Simulation summary

Crystal & Space group & Case & Theory & Remark & Result \\
\hline
In$_{2}$GaBSb$_{4}$ & Pmm2 & neutral Ga vacancy defect, 32-atom supercell, elemental reference states & DFT (LDA) & doubtful: it includes the strain energy of another functional's geometry & E$_{form}$ 1.87 eV \\
Hf2Si & I4/mcm & (100) surface, 13.0 Å film & DFT-HSE06 & - & calculated energy band gap 0.00 eV \\
RhNi & I4$_{1}$/amd & (1 0 0)-oriented surface, 5.4 Å thick film & DFT-PBEsol & - & surface energy 2.74 J/m^2 \\
VWPd$_{4}$ & P4/mmm & - & PET-OMAD-S (machine-learned potential) & - & C$_{44}$ 103.2 GPa; Poisson's ratio (Voigt–Reuss–Hill average) 0.318; v$_{L}$ (polycrystal) 5.064 km/s; polycrystalline shear wave velocity 2.618 km/s; Debye temperature from elastic wave velocities 358.8 K \\